- MgO, Hg_Mg, charge -1, spin 1/2, about Oh symmetry, nucleus: O with 5 Mg at 1.93 to 2.12 Å and 1 Hg at 2.36 Å, 2.36 Å from the atom with the most spin, mean of 6 alike: r²SCAN on HSE06 geometries (remark: in a test radical the isotropic part was over 25% off the all-electron value) isotropic ¹⁷O hyperfine coupling a -107 MHz, axial ¹⁷O hyperfine coupling b (A∥ = a + 2b) -12.2 MHz
- rutile GeO2 (P42/mnm), F_O–V_O complex, charge 0, spin 1/2, about C2v symmetry, nucleus: O with 3 Ge at 1.88 to 1.89 Å, 4.37 Å from the atom with the most spin, mean of 4 alike: HSE06 isotropic ¹⁷O hyperfine coupling a -7.74 MHz, axial ¹⁷O hyperfine coupling b (A∥ = a + 2b) -0.82 MHz, quadrupole coupling eQVzz/h of ¹⁷O 7.83 MHz, field-gradient asymmetry η 0.06, net spin on the atom (in its Voronoi cell) 0.005 electrons, net s spin on the atom (in its PAW sphere) 0.001 electrons
- α-Al2O3 (R-3c), Mn on Al's site, charge 0, spin 2, about C1 symmetry, nucleus: O with 3 Al at 1.87 to 2.00 Å and 1 Mn at 1.88 Å, 1.88 Å from the atom with the most spin: DD-PBE0 on HSE06 geometries isotropic ¹⁷O hyperfine coupling a 2.00 MHz, axial ¹⁷O hyperfine coupling b (A∥ = a + 2b) 2.23 MHz, net spin on the atom (in its Voronoi cell) 0.008 electrons
- monoclinic HfO2 (P21/c), Ti_Hf–O_i complex, charge -1, spin 1/2, about C1 symmetry, nucleus: O with 2 O at 2.03 to 2.30 Å and 3 Hf at 2.12 to 2.32 Å, part of the defect and with the most spin: HSE06 (remark: this charge is never the stable one) isotropic ¹⁷O hyperfine coupling a -58.2 MHz, axial ¹⁷O hyperfine coupling b (A∥ = a + 2b) -95.9 MHz, quadrupole coupling eQVzz/h of ¹⁷O -8.63 MHz, field-gradient asymmetry η 0.26, net spin on the atom (in its Voronoi cell) 0.590 electrons, net s spin on the atom (in its PAW sphere) 0.011 electrons
- monoclinic Ga2O3, Os_Ga, charge +2, spin 3/2, on the Ga site with 6 O at a mean 2.00 Å, about Cs symmetry, nucleus: O with 2 Ga at 1.89 Å and 1 Os at 1.94 Å, 1.94 Å from the atom with the most spin: HSE06 isotropic ¹⁷O hyperfine coupling a -3.54 MHz, axial ¹⁷O hyperfine coupling b (A∥ = a + 2b) -5.09 MHz, quadrupole coupling eQVzz/h of ¹⁷O 6.04 MHz, field-gradient asymmetry η 0.46, net spin on the atom (in its Voronoi cell) 0.145 electrons, net s spin on the atom (in its PAW sphere) 0.002 electrons
- monoclinic ZrO2 (P21/c), Al_Zr–Ga_Zr complex, charge -1, spin 1/2, about C1 symmetry, nucleus: O with 1 Al at 1.95 Å and 2 Zr at 2.04 to 2.05 Å, 2.38 Å from the atom with the most spin: HSE06 (remark: this charge is never the stable one) isotropic ¹⁷O hyperfine coupling a -25.9 MHz, axial ¹⁷O hyperfine coupling b (A∥ = a + 2b) -18.7 MHz, quadrupole coupling eQVzz/h of ¹⁷O -1.04 MHz, field-gradient asymmetry η 0.80, net spin on the atom (in its Voronoi cell) 0.108 electrons, net s spin on the atom (in its PAW sphere) 0.004 electrons
- HfZrO4 (Pc), Ga_Hf–H_i complex, polar orthorhombic phase, Hf and Zr in alternate (001) planes, charge -1, spin 1/2, about C1 symmetry, nucleus: O with 1 H at 1.02 Å, 2 Zr at 2.17 to 2.29 Å and 1 Hf at 2.19 Å, 2.91 Å from the atom with the most spin: DD-PBE0 on HSE06 geometries (remark: this charge is never the stable one) isotropic ¹⁷O hyperfine coupling a -74.1 MHz, axial ¹⁷O hyperfine coupling b (A∥ = a + 2b) -14.0 MHz, quadrupole coupling eQVzz/h of ¹⁷O -5.18 MHz, net spin on the atom (in its Voronoi cell) 0.087 electrons
- α-quartz SiO2, Mg_Si–S_O complex, charge -1, spin 1/2, about C1 symmetry, nucleus: O with 2 Si at 1.61 to 1.62 Å, 3.17 Å from the atom with the most spin: DD-PBE0 on HSE06 geometries isotropic ¹⁷O hyperfine coupling a -11.3 MHz, axial ¹⁷O hyperfine coupling b (A∥ = a + 2b) -2.42 MHz, quadrupole coupling eQVzz/h of ¹⁷O -5.62 MHz, net spin on the atom (in its Voronoi cell) 0.021 electrons